Calculated properties

compound & system & functional & remark & BE(B 1s) relative to E_vac of the surface prior to adsorption (single-line experimental calibration) [eV] \\
\hline
bare β-Ga2O3(010) & B atom (in B2H5; bonded to 3 H and B, and to O of the surface) of reacted B2H6 (split into B2H5 (on O) and H (on Ga)), coverage 0.73 per nm² & PBEsol ΔSCF on r2SCAN+rVV10 geometries & its lab check passed, but had no case like this; the surface is metastable, as it has a lower form; other products may be lower & 197.46 \\
bare MgO(100) surface & B atom (in B2H6; bonded to 3 H, and to O and 2 Mg of the surface) of reacted B2H6 (rearranged), 0.71 nm⁻² coverage & HSE06 ΔSCF on r2SCAN+rVV10 geometries & its lab check passed, but had no case like this; other products may be lower & 194.78 \\